Computed values

compound	system	method	remark	result
a free-standing (001) film of 8 cation layers cut from polar orthorhombic (Pca21) ZrO2	polar axis c, 1×2 cell, with 1 × (O²⁻ added on the positive face and O²⁻ taken off on the negative face) per 53 Å² cell	one-shot HSE06 on r²SCAN+rVV10 orbitals and geometries	this method missed its lab check; the k-mesh can miss a band edge	ionisation energy (from the bulk band edge, polarization's positive face) 8.47 eV; ionisation energy (from the bulk band edge, polarization's negative face) 8.61 eV
a free-standing (101) film of 6 cation layers cut from rutile (P42/mnm) TiO2	2×1 cell, with 2 × (O added as a peroxide) on each face per 50 Å² cell	one-shot HSE06 on r²SCAN+rVV10 orbitals and geometries	not checked against measurements; the k-mesh can miss a band edge	ionisation energy (mean of both faces) 8.01 eV
a free-standing (110) film of 16 cation layers cut from zinc blende (F-43m) AlN	indexed on a 4.4 × 4.4 × 4.4 Å cell, bare	one-shot HSE06 on r²SCAN+rVV10 orbitals and geometries	this method missed its lab check; the k-mesh can miss a band edge	ionisation energy (from the bulk band edge, mean of both faces) 7.01 eV
T-phase (P42/nmc) HfO2 (101) film with 6 layers of metal ions and vacuum on both sides	indexed with a = 3.6 Å, b = 3.6 Å, c = 5.2 Å, no adsorbates	one-shot HSE06 on r²SCAN+rVV10 orbitals and geometries	this method missed its lab check; the k-mesh can miss a band edge	ionisation energy (from the bulk band edge, mean of both faces) 8.36 eV
T-phase (P42/nmc) HfO2 (101) film with 6 layers of metal ions and vacuum on both sides	indexed with a = 3.6 Å, b = 3.6 Å, c = 5.2 Å, clean slab, 1 Hf replaced by Be in the middle layers, with 1 O vacancy, per 45 Å² cell	r²SCAN+rVV10	not checked against measurements; the doped film is only metastable; the k-mesh can miss a band edge	ionisation energy (face with the higher vacuum level) 7.16 eV; ionisation energy (face with the lower vacuum level) 6.77 eV; electron affinity (face with the higher vacuum level) 2.86 eV; electron affinity (face with the lower vacuum level) 2.48 eV; computed band gap (counting any surface states) 4.29 eV
free-standing α-Ga2O3(0001) slab (corundum, R-3c) with 6 cation layers	HF adsorbed on both surfaces at 1 per 22 Å² each, indexed to lattice parameters 5.0, 5.0 and 13.4 Å	r²SCAN+rVV10	not checked against measurements; sensitive to the arrangement of H; the k-mesh can miss a band edge	ionisation energy (mean of both faces) 9.62 eV; electron affinity (mean of both faces) 5.93 eV; computed band gap (counting any surface states) 3.69 eV
free-standing (100) film of 3 cation layers cut from body-centred tetragonal (P42/mnm) GaN	indexed with a = 5.5 Å, b = 5.5 Å, c = 3.2 Å, no adsorbates	one-shot HSE06 on r²SCAN+rVV10 orbitals and geometries	this method missed its lab check; the k-mesh can miss a band edge	ionisation energy (from the bulk band edge, mean of both faces) 6.43 eV
a free-standing (0001) film of 4 cation layers cut from wurtzite (P63mc) ZnO	2×2 cell, with 1 × (O²⁻ added on the positive face and O²⁻ taken off on the negative face) per 36 Å² cell	one-shot HSE06 on r²SCAN+rVV10 orbitals and geometries	this method missed its lab check; the k-mesh can miss a band edge	ionisation energy (from the bulk band edge, polarization's positive face) 7.80 eV; ionisation energy (from the bulk band edge, polarization's negative face) 7.84 eV
freestanding (101)-oriented Hf0.5Zr0.5O2 thin film 8 cation layers thick, cut from the ferroelectric orthorhombic Pca2_1 phase	Ps along c, interleaved Hf and Zr atomic layers, double-sided H2O adsorption, 2 per side per 37 Å² cell	one-shot HSE06 on r²SCAN+rVV10 orbitals and geometries	not checked against measurements; it may have no barrier to the lower form; sensitive to the arrangement of H; only metastable; the k-mesh can miss a band edge	ionisation energy (polarization's positive face) 4.98 eV; ionisation energy (polarization's negative face) 7.97 eV; electron affinity (polarization's positive face) 0.65 eV; electron affinity (polarization's negative face) 3.64 eV; computed band gap (counting any surface states) 4.33 eV
unsupported (-111) nanosheet comprising 6 cationic layers of m-HfO2 (P21/c)	bare, defects per 44 Å²: 2 Sm on Hf and 1 V_O, dopant position: cation layer 2 (surface = 1)	r²SCAN+rVV10	not checked against measurements; the k-mesh can miss a band edge; 4f levels left out	ionisation energy (face near the dopants) 6.34 eV; ionisation energy (far face) 6.30 eV; electron affinity (face near the dopants) 2.61 eV; electron affinity (far face) 2.58 eV; computed band gap (counting any surface states) 3.73 eV
a free-standing (001) film of 6 cation layers cut from polar orthorhombic (Pca21) Hf0.5Zr0.5O2	polar axis c, Hf and Zr in alternate planes, 1×2 cell, with 2 × (OH⁻ added on the positive face and H⁺ added on the negative face), doped with 1 Ge for Hf per 53 Å² cell, dopants in the outermost cation layer at the polarization's positive face	r²SCAN+rVV10	not checked against measurements; sensitive to the arrangement of H; the k-mesh can miss a band edge	ionisation energy (polarization's positive face) 6.85 eV; ionisation energy (polarization's negative face) 5.94 eV; electron affinity (polarization's positive face) 2.70 eV; electron affinity (polarization's negative face) 1.79 eV; computed band gap (counting any surface states) 4.15 eV
free-standing (11-20) film of 5 cation layers cut from hexagonal (P-3m1) La2O3	indexed with a = 3.9 Å, b = 3.9 Å, c = 6.1 Å, no adsorbates	one-shot HSE06 on r²SCAN+rVV10 orbitals and geometries	this method missed its lab check; the k-mesh can miss a band edge	ionisation energy (from the bulk band edge, mean of both faces) 5.10 eV